Calculations on Nb2PdSi2 in P4/mbm with GGA-PBEsol yield a density of states within about 0.2 eV of the Fermi level of 0.544 states/eV per atom.